Computed values

Compound, Space group, Method, Result
ScCoSn, P63mc, r2SCAN, highest magnetic moment on any atom 1.51 μ_B; saturation magnetisation μ_0M_s 0.00 T; magnitude of the spin polarisation P at the Fermi energy 0.0 %; magnetic energy difference ΔE = E_other − EFM (lowest-energy other order) -75 meV per magnetic atom
Cs2RuRhH6, #164, r2SCAN, highest magnetic moment on any atom 0.39 μ_B; saturation magnetisation μ_0M_s 0.00 T; magnitude of the spin polarisation P at the Fermi energy 0.0 %; magnetic energy difference ΔE = E_other − EFM (lowest-energy other order) -1 meV per magnetic atom
rhombohedral lanthanum cobaltite, -, r2SCAN+U, highest magnetic moment on any atom 2.95 μ_B
Mn2O3(OH), #4, r2SCAN+U, highest magnetic moment on any atom 3.22 μ_B; saturation magnetisation μ_0M_s 1.33 T; magnitude of the spin polarisation P at the Fermi energy 100 %; magnetic energy difference ΔE = E_other − EFM (lowest-energy other order) 47 meV per magnetic atom